Simulation summary

crystal, symmetry, system, method, remark, result
zinc-blende gallium arsenide, -, "(Vac_{As} + Mg_{Ga}) complex, q = 0", DFT (r2SCAN), "such values missed their lab check, which had only other elements; one k-point can split like atoms by about 0.3 eV", initial-state Ga 2p binding-energy shift from the perfect crystal (one atom 2.5 Å from the defect's centre) 0.33 eV; initial-state Ga 2p binding-energy shift from the perfect crystal (mean over 2 atoms 3.1 Å from the defect's centre) 0.63 eV; initial-state Ga 2p binding-energy shift from the perfect crystal (mean over 2 atoms 4.2 Å from the defect's centre) -0.22 eV
reaction Cu(P(CH3)3)(acac)* → Cu(CH3C(O)CHC(CH2)O)(P(CH3)3)* + H* on Al-terminated θ-CuAl2(001) precovered with 2.7 CH3CH(CH2)CH3 per nm², -, "1.83 nm² cell, acac: acetylacetonate", harmonic transition-state theory on r²SCAN+rVV10//rev-vdW-DF2, "the same calculation in rev-vdW-DF2 missed its lab check on clean surfaces' barriers; the surface itself rearranges; the layer rearranges into a higher form than its reference, and a lower one may exist; the search may have missed a lower arrangement of the layer; may be too fast, as any rise to the separated fragments isn't counted", "log10 of the reaction probability per collision from the gas (300 °C, if the layer doesn't block it) 0.0"
clean monoclinic HfO₂(1̄11) surface, -, "adsorbed product of the step Ta(NMe2)5 → Ta(NMe2)4* + NMe2*, areal coverage of 0.76 per square nanometer", r²SCAN on r²SCAN+rVV10 geometries, the product may have lower forms, shift of the vacuum level by the adsorbate (relative to the adsorbate-free surface) -1.21 eV
clean Mo(110), -, "band of the rock of CH3 bonded to Pt (the lower in wavenumber of 2 such; one mode per cell) at the reacting site after the step Pt(MeCp)Me3 → Pt(MeCp)Me2* + Me*, cell area 1.1 nm²", rev-vdW-DF2, "not checked against measurements; other bonds also changed, which the equation doesn't show; the product may have lower forms", "infrared intensity (per cell, field normal to the surface) 0.5 km/mol"
"(In, Nb) co-doped SrHfO₃ perovskite (1 In and 1 Nb on Hf sites per 8 f.u.)", -, "minimum-energy arrangement found, unstressed, SG P1̄, axes of the pseudocubic cell labeled a ≤ b ≤ c, single domain, T = 0 K, fixed strain", DFT (LDA), the same calculation in r2SCAN+rVV10 missed its lab check, lowest principal static permittivity 26.1; middle principal static permittivity 32.7; highest principal static permittivity 34.7
"SiO₂ (amorphous, 4.1 surface OH per nm²)", -, "O atom (in ClOP; bonded to P; accepting 2 H bonds from O) of the adsorbed product of the step O-H* + O-POCl2* → (O)2POCl* + HCl (earlier: POCl3 binds at O-H and loses Cl as HCl), areal coverage of 0.69 per square nanometer", PBEsol ΔSCF on r²SCAN+rVV10 geometries, "not checked against measurements; one small patch, and a learned potential made the glass; the surface is metastable, as it has a lower form; the product may have lower forms", core-level O 1s binding-energy shift (relative to O bonded to P in gaseous POCl3) -0.24 eV
a regular Si-O bond near the interface of monoclinic HfO2(001) on amorphous SiO2, -, "0.6 Å into the amorphous SiO2 from interface 1, total charge 0, reaction: Si-O + a free H atom → Si• + H-O", DFT (r2SCAN), one path at one site in one model; the bonds that change differ from those named; not checked against measurements, forward barrier 0.47 eV; reverse barrier 0.46 eV; reaction energy (final less initial state) 0.02 eV
W2N, I41/amd, "free-standing 1.18 nm thick (001) film, 18 atomic layers, both faces W-terminated and cut 0.14 Å above the next N layer", PBEsol on rescaled r²SCAN geometries, -, density of states at the Fermi level 0.594 states/(eV atom)
"NH₂/NH-terminated β-Si₃N₄(0001) (6.0 NH₂ nm⁻², 6.0 NH nm⁻²)", -, "band of the bend of CH bonded to two C and Ru (mixed with the C-C stretch of CH2 bonded to two C; the 4th highest in wavenumber of 7 such; one mode per cell) at the reacting site after the step Ru(chd)(CO)3 → Ru(chd)(CO)2* + CO (chd = 1,3-cyclohexadiene), cell area 1.5 nm²", rev-vdW-DF2, such values missed their lab check in r2SCAN+rVV10; the product may have lower forms, harmonic wavenumber 1059 cm-1
the aqueous reaction HF + SiF3(SiF3) → SiHF3 + SiF4, -, "undissociated molecules at 1 mol/L in pure water, no explicit solvent", ωB97M-V/SMD//B3LYP-D4, checked against only a few measurements; the continuum hydrates HF too weakly, Gibbs energy of reaction at 25 °C -167.1 kJ/mol; electronic energy of reaction -159.5 kJ/mol
gas-phase proton-transfer reaction Ti(NH₂)Cl₃ + NH₃ → Ti(NH₂)₂Cl₂ + HCl, -, -, PW6B95-D3(BJ)//ωB97X-D3(BJ), the same calculation in ωB97M-V missed its lab check on activation energies; the saddle lies below the separated products, "activation enthalpy at 298 K (from separated reactants, singlet path) 61.0 kJ/mol"
P-for-Mo substitution at the CSL interface of tetragonal MoSi₂(110) and TiN(111) (N-terminated), -, "solute coverage 1 atom per 0.71 nm², 4:9 coincidence cell, 0.1° rotation, TiN strained 0.9% and 0.6%", DFT (r2SCAN), "not checked against measurements; an idealized interface, with no sites tried inside the TiN; the fracture surfaces are metastable", free-surface segregation energy from a substitutional site in bulk MoSi2 (negative if bound) (solute on the MoSi2 fracture surface) -8.30 eV
SiHI₂(ads) on NbSi₂(101̄2) with Si termination and a precoverage of 13.7 Si/nm², -, surface cell area 1.53 nm², r²SCAN+rVV10//rev-vdW-DF2, the same calculation in rev-vdW-DF2 missed its lab check on clean surfaces; the layer has a lower arrangement that the search missed, "formation energy (against HI(g), SiH4(g) and H2(g)) -2.58 eV"
osmium–iridium neutral-atom pair in isolation, -, "lowest state identified, spin-unrestricted SCF", scalar-relativistic r²SCAN, -, expectation value of S² (0.45 Å apart) 0.75; expectation value of S² (0.5 Å apart) 3.76; expectation value of S² (0.6 Å apart) 3.76; expectation value of S² (0.7 Å apart) 8.76; expectation value of S² (0.8 Å apart) 8.76; expectation value of S² (0.9 Å apart) 8.76
trigonal lithium niobate, -, Bi_{Li} center, hybrid DFT (HSE06), this charge state isn't settled, "distance from the Bi atom to its nearest neighbour, O (charge +4) 2.05 Å; displacement of the Bi atom from the lattice site (charge +4) 0.01 Å; distance from the Bi atom to its nearest neighbour, O (charge +2) 2.26 Å; displacement of the Bi atom from the lattice site (charge +2) 0.28 Å"
amorphous In-Ga-Zn oxide (In:Ga:Zn = 2:1:1), -, "O atom (bonded to 3 In and 1 Zn at 1.95 to 2.22 Å), defect-free, quenched sample 8", HSE06 on r²SCAN geometries, such values missed their lab check; a learned potential made the glass, quadrupole coupling C_Q of ¹⁷O -3.00 MHz
dititanium nitride, P4₂/mnm, "anti-rutile-type structure, in tension along [100], other stresses relaxed", DFT (r2SCAN), -, "transverse strain (along [010], at 15% tensile strain) -5.7 %; transverse strain (along [010], at 17.5% tensile strain) -6.2 %; transverse strain (along [010], at 20% tensile strain) -6.3 %; transverse strain (along [010], at 22.5% tensile strain) -6.5 %; transverse strain (along [010], at 25% tensile strain) -6.6 %; transverse strain (along [010], at 27.5% tensile strain) -6.6 %"
amorphous In-Ga-Zn-O (In:Ga:Zn = 3:2:1), -, "O atom (bonded to 3 In and 1 Zn; 2.45 Å from the defect) at an O vacancy holding one H (charge -1; as H on metal; the missing O was bonded to 1 In, 1 Ga and 2 Zn; nearest metals Ga at 1.8 Å, Zn at 1.8 Å, In at 2.4 Å, Zn at 2.4 Å and Ga at 2.6 Å)", LAK on r²SCAN geometries, "such values missed their lab check; a learned potential made the glass; it may ionize in a larger cell; metals trap two of the electrons, and in HSE06 such forms are almost never as stable as charge +1", quadrupole coupling C_Q of ¹⁷O -2.57 MHz
amorphous In-Ga-Zn oxide (In:Ga:Zn = 10:1:1), -, "In atom (bonded to 6 O; 2.99 Å from the defect) at interstitial H (charge -1; as H on metal; nearest metals In at 1.9 Å, In at 2.0 Å, Zn at 2.5 Å, In at 3.0 Å and In at 3.6 Å)", HSE06 on r²SCAN geometries, "such values missed their lab check, which had only other elements; a learned potential made the glass; usually not the lowest form at this charge", quadrupole coupling C_Q of ¹¹⁵In 250 MHz
m-zirconia, -, "(Fᵢ + Ti_{Zr}) complex, charge -2, spin 1/2, about C1 symmetry, nucleus: Zr with 7 O at 2.03 to 2.33 Å, 3.74 Å from the atom with the most spin", hybrid DFT (HSE06), hardly checked against measurements for such a metal; the isotropic part is numerically unsure by about 3 MHz; the isotropic part lacks core polarization, isotropic ⁹¹Zr hyperfine coupling a -4.62 MHz
GeO₂/Ge(001) interface, -, Ge atom (bonded to 3 Ge at 2.53 to 2.62 Å; 0.0 Å from the defect's centre; 1.1 Å into the Ge from the interface) at a Ge dangling bond (backed by three Ge) (charge -1; 1.1 Å into the Ge from the interface) in a stack, HSE06 ΔSCF, atoms' shifts narrowly missed their lab check; one small model of the interface, core-level Ge 2p binding-energy shift (relative to the same atom without the defect) -0.91 eV
amorphous In-Ga-Zn-O (In:Ga:Zn = 5:1:3), -, "mean spectrum of 8 random O atoms, quenched sample no. 6, free of defects, convolved with a 1 eV broadening function, energies calibrated on the observed peak of ZnO", r²SCAN with a full core hole, such values missed their lab check; a learned potential made the glass, onset of the O K-edge absorption (where the cross-section reaches 0.25 Mb) 531.69 eV; centroid of the O K-edge absorption (over 528 to 548 eV) 538.51 eV; peak energy of the O K-edge absorption (1st of 2 peaks) 534.1 eV; peak energy of the O K-edge absorption (2nd of 2 peaks) 537.6 eV
2H-WSe₂ (P63/mmc) doped on the Se site to Sb/(Sb + Se) = 6.25% (2.0×10²¹ cm⁻³), -, "bulk layered material, ordered neutral dopants, lattice constants fixed at pristine r2SCAN+rVV10 values, SOC neglected", TASK on r²SCAN+rVV10 geometries, not checked against measurements, number of free holes per dopant 1
titanium diboride, P6/mmm, "Ta diffusion by exchange with a vacancy, occupying the Ti lattice site, associated with a missing Ti atom", DFT (r2SCAN), not checked against measurements; activation energies built on it missed their lab check, migration barrier (within the (001) plane) 7.69 eV; upper bound on the migration barrier (in all three dimensions) 10.85 eV; top of the highest hop in which the guest moves (above the lowest guest-vacancy pair) 7.69 eV
bare bixbyite In2O3(111), -, "S atom (bonded to H and C, and to In of the surface; donating an H bond to O) of intact adsorbed EtSH, coverage 0.56 per nm²", PBEsol ΔSCF on r²SCAN+rVV10 geometries, "not checked against measurements; at best metastable, as a reacted form is lower", core-level S 2p3/2 binding-energy shift (relative to S bonded to H and C in gaseous EtSH) -0.33 eV
H-decorated O vacancy near the interface of amorphous HfO₂ on amorphous Al₂O₃, -, 1.9 Å from interface 1 on the amorphous Al₂O₃ side, HISS, one site in one model; a lower structure may be missing; the passivant doesn't stay bonded at the defect; not checked against measurements, binding energy (positive if bound) relative to a free H atom (charge +2 before and after) 0.71 eV; binding energy (positive if bound) relative to a free H atom (Fermi level at the VBM of amorphous HfO2) 6.07 eV; binding energy (positive if bound) relative to a free H atom (Fermi level at mid-gap of amorphous HfO2) 2.89 eV
reaction SiF* → F* + Si* on Si-terminated tetragonal WSi2(112) precovered with 4.8 Cl per nm², -, surface cell area 1.24 nm², harmonic transition-state theory on r²SCAN+rVV10//rev-vdW-DF2, the same calculation in rev-vdW-DF2 missed its lab check on clean surfaces' barriers, log10 of the forward rate constant in s⁻¹ (200 °C) -5.3; log10 of the forward rate constant in s⁻¹ (300 °C) -2.2; log10 of the forward rate constant in s⁻¹ (400 °C) 0.0
amorphous In-Ga-Zn-O (In:Ga:Zn = 1:1:2), -, "O atom (bonded to 2 In and 2 Ga; 3.94 Å from the defect) at an O vacancy with one H 2.1 Å away (charge -1; as H on metal; the missing O was bonded to 1 Ga and 3 Zn; the metals nearest to the vacant site are Ga at 1.5 Å, Zn at 1.7 Å, Zn at 1.8 Å, Zn at 2.0 Å and Zn at 3.3 Å)", LAK on r²SCAN geometries, "such values missed their lab check; a learned potential made the glass; it may ionize in a larger cell; metals trap two of the electrons, and in HSE06 such forms are almost never as stable as charge +1; the sign means little, as η is near 1", quadrupole coupling C_Q of ¹⁷O 2.79 MHz
lone V ad-atom on Al(111), -, -, r²SCAN+rVV10, -, distance to the nearest Al atom (at the easiest hop's saddle) 2.59 Å; height above the clean surface's outermost atom (at the easiest hop's saddle) 1.96 Å; magnitude of its Hirshfeld spin moment (at the easiest hop's saddle) 3.58 μB
Mn_4/CH₃–Si(111) (one CH₃ on each top-layer Si atom), -, "most stable configuration found, no reaction with the surface", rev-vdW-DF2, the same calculation in r2SCAN+rVV10 missed its lab check; rests on an intact structure that is metastable against reacting with the surface; the program warned about an electronic state; its magnetic state differs between methods, binding energy per atom against free atoms (positive if bound) 1.08 eV
an extra B atom in amorphous Ni60Nb40, -, "relaxed from the largest voids, mean over sites", PBEsol on r²SCAN geometries, the same calculation in r2SCAN missed its lab check; a learned potential made the glass; single hops understate the barrier to diffusion, barrier of the easiest single hop 1.01 eV
IGZO, P2/m, "(Vac_{Zn} + W_{In}) complex, Ga and Zn ordered in rows, charge 0, spin 1/2, on the In site with 6 O at a mean 2.19 Å, about C1 symmetry, nucleus: O with 1 Ga at 1.92 Å, 2 In at 2.16 to 2.19 Å and 1 W at 2.60 Å, 2.6 Å from the atom with the most spin", r²SCAN on HSE06 geometries, sensitive to the k-mesh, quadrupole coupling eQVzz/h of ¹⁷O -1.66 MHz; net spin on the atom (in its Voronoi cell) 0.011 electrons